Computed values

Calculations on a Pca2_1 Hf<sub>0.5</sub>Zr<sub>0.5</sub>O<sub>2</sub> (001) slab in vacuum (6 cation layers) (H<sub>2</sub>O coverage of 2 per 26 Å² on each side, polar axis along [001], Hf and Zr on alternating planes, faces identified by the as-cut polarization) with PBEsol on r²SCAN+rVV10 geometries (remark: not checked against measurements; the film left that phase as it relaxed, and what it became depends on the search) yield an excess energy per surface area (mean of both faces, relative to the crystal and free H2O at 0 K) of -0.246 J/m² and an energy relative to the bulk monoclinic (P21/c) phase and free H2O at 0 K of -11.9 meV per cation.